First-principles data

Within r²SCAN, cubic perovskite lead titanium oxide (starting symmetry: Pmmm) is found to have an average nearest-neighbor distance of 2.133 Å, a unit cell dimension a of 3.940 Å and a shortest interatomic distance involving Pb of 2.786 Å. Measurements on it find a = 3.97 Å (cubic).
Within GGA-PBE, an isolated sheet of Sn$_2$GeTe$_6$ is found to have an average nearest-neighbor distance of 2.870 Å, a distance between the outermost atomic planes of 3.555 Å, a unit cell dimension a of 6.962 Å and a mean Te-site bond distance (CN = 3) of 2.924 Å.
An isolated sheet of stannous iodide (at the lattice parameters of GeI$_2$) was studied in GGA-PBE, where its average nearest-neighbor distance equals 3.182 Å, its distance between the outermost atomic planes equals 3.984 Å and its mean Sn-site bond distance (CN = 6) equals 3.182 Å.
MnGaGe (space group P4/nmm) (+1% (100) biaxial strain, out-of-plane dimension fixed) was studied in GGA-PBE, where its average nearest-neighbor distance equals 2.544 Å, its minimum first-shell distance around Ge equals 2.531 Å and its distance from Ge to its farthest first-shell neighbor equals 2.804 Å.